Calculated properties

Formula & Space group & System & Method & Result \\
\hline
fluorite-type Al2Cu & - & under biaxial strain of +1% in the (111) plane & SCAN & D(E) averaged from about 0.2 eV below to about 0.2 eV above EF 0.270 states/eV per atom; Fermi-surface average of vF 11.84 10⁵ m/s \\
CaAg4PSb & R3m, #160 & - & DFT (r2SCAN) & D(E) averaged from about 0.2 eV below to about 0.2 eV above EF 0.135 states/eV per atom \\